First-principles data

| Formula | Space group | Case | Method | Remark | εs | expt. |
|---|---|---|---|---|---|---|
| Cu2ZnSiS4 | Pmn21 | +2.25% uniaxial strain along [001] | PBEsol | doubtful | 9.8 | - |
| LiVF6 | C2/m, #12 | -1.2% uniaxial strain along [001] | r2SCAN | - | 7.3 | - |
| Hf2ZrS6 | Cm, #8 | -1% uniaxial strain along [100] | r2SCAN | - | 31.5 | - |
| BiGaSeO6 | P312, #149 | - | r2SCAN+D3(BJ) | - | 27.1 | - |
| Rb2HfCl2I4 | C2/m, #12 | - | r2SCAN+D3(BJ) | - | 9.9 | - |
| Ba2SrPbTe4 | P2/m, #10 | - | PBEsol | - | 18.7 | - |
| tellurium trioxide | R-3c, #167 | -4.5% biaxial strain in the (11-20) plane | r2SCAN | - | 12.2 | - |
| ordered LaBr2I0.5Cl0.5 | Amm2, #38 | at 4 GPa | r2SCAN | - | 9.3 | - |
| RaSrSTe | R3m, #160 | +3% uniaxial strain along [0001], other dimensions held | r2SCAN | - | 12.8 | - |
| Na2PdO3 | C2/m | - | r2SCAN+D3(BJ)-ATM | - | 10.1 | - |
| ordered Cd0.5Zn0.5S0.5Se0.5 | P-4m2, #115 | - | PBEsol | doubtful | 10.4 | - |
| ordered K2S0.5Se0.5 | R-3m, #166 | - | PBEsol | - | 6.2 | - |
| gallium niobate | P2_12_12, #18 | - | PBEsol | - | 85.6 | - |
| CaBeSi2As4 | I-4, #82 | - | PBEsol | doubtful | 14.9 | - |
| ordered Mg0.5Zn0.5S0.5Se0.5 | P-4m2, #115 | +3% biaxial strain in the (001) plane, other dimensions held | PBEsol | - | 9.1 | - |
| CuAlSeS | Pm, #6 | - | PBEsol | - | 6.8 | - |
| orthorhombic ZnSiN2 | Pna21 | +1% biaxial strain in the (001) plane, other dimensions held | PBEsol | - | 10.1 | - |
| BaCdMgTe3 | Cmcm, #63 | - | r2SCAN | - | 21.6 | - |
| α-strontium metasilicate | - | +1.2% biaxial strain in the (001) plane | r2SCAN | - | 7.3 | unstrained SrSiO3 (C2/c): static permittivity = 7 (approximate value) |
| KBaP | F-43m, #216 | - | PBEsol | doubtful | 10.6 | - |
| magnesium hexafluorogermanate | Fm-3m, #225 | - | r2SCAN | - | 4.5 | - |
| Ru3As7P5 | P1, #1 | +3% uniaxial strain along [010], other dimensions held | r2SCAN | doubtful | 22.1 | - |
| LaPbSbO6 | P312, #149 | - | PBEsol | - | 16.1 | - |
| PdTl2F6 | Fm-3m | -1.5% uniaxial strain along [110] | PBEsol | - | 15.6 | - |